[r2SCAN+D3(BJ)] Zr2TiS5Se [Cm]: computed smallest direct gap = 0.797 eV
[r²SCAN] Al2NbZr3C2 [P3m1]: density of states within about 0.4 eV of the Fermi level = 0.353 states/eV per atom